Simulation summary

Sr₂TiMnO₆ (P4/mmm) / GGA-PBE / largest on-site spin moment 2.577 μ_B
BeSiCO (Amm2) / GGA-PBEsol / calculated band gap Eg 0.61 eV